First-principles data

When CuAg3I4 [P-43m] is calculated with DFT-r2SCAN (remark: doubtful: it includes the strain energy of another functional's geometry), the energy relative to the composition-weighted average of CuI and AgI in their F-43m forms is 4.903 meV atom⁻¹.